Calculated properties

When Pd2P4SO11 (P2) is calculated with MACE-MPA-0 (machine-learned potential) (remark: doubtful: the cell and its end members may not have kept one structure), the enthalpy of mixing ΔH_mix from the Pmna end members PdP₂O₆ and PdP₂S₆ is 48.24 meV/atom.